Relaxed structures from a DFT study of the gas-phase ligand exchange NiCp(NO) + Al(CH3)3 → Ni(CH3)(NO) + Al(CH3)2Cp

They can include metastable forms and fragments. Learned potentials proposed many of the starting structures.

The reactants' complex (1 Al, 8 C, 14 H, 1 N, 1 Ni and 1 O atoms, singlet), relaxed in ωB97X-D3(BJ):
26
pbc="F F F"
Ni -0.602 -0.964 -1.168
C 0.198 0.976 -1.577
H 1.128 1.379 -1.18
C 0.05 0.253 -2.795
H 0.855 -0.02 -3.478
C -1.331 -0.059 -2.959
H -1.767 -0.615 -3.789
C -2.039 0.465 -1.839
H -3.11 0.383 -1.661
C -1.097 1.108 -0.983
H -1.327 1.632 -0.057
N -0.424 -2.443 -0.457
O -0.304 -3.484 0.027
Al 0.651 0.06 1.468
C 2.226 -0.995 0.964
H 2.601 -0.727 -0.039
H 3.051 -0.785 1.67
H 2.056 -2.083 0.974
C -0.922 -0.713 2.35
H -0.923 -0.425 3.418
H -0.961 -1.813 2.308
H -1.864 -0.33 1.925
C 0.908 1.999 1.658
H 1.41 2.165 2.631
H 1.563 2.454 0.897
H -0.027 2.582 1.694

An intermediate (1 Al, 8 C, 14 H, 1 N, 1 Ni and 1 O atoms, singlet), relaxed in ωB97X-D3(BJ):
26
pbc="F F F"
Ni 0.027 -0.891 -0.946
C 0.307 1.265 -1.621
H 1.181 1.869 -1.38
C 0.148 0.45 -2.758
H 0.871 0.328 -3.564
C -1.146 -0.17 -2.683
H -1.569 -0.854 -3.42
C -1.77 0.246 -1.491
H -2.763 -0.04 -1.147
C -0.863 1.126 -0.793
H -1.15 1.802 0.017
N -0.509 -2.639 -0.761
O -0.105 -3.478 -0.07
Al 0.235 0.185 1.213
C 1.708 -1.026 0.428
H 1.95 -1.598 -0.488
H 2.541 -0.311 0.526
H 1.769 -1.771 1.24
C -1.17 -0.628 2.311
H -2.05 0.037 2.382
H -0.819 -0.791 3.346
H -1.524 -1.599 1.928
C 1.045 1.863 1.823
H 1.697 1.674 2.694
H 1.671 2.356 1.06
H 0.288 2.595 2.154
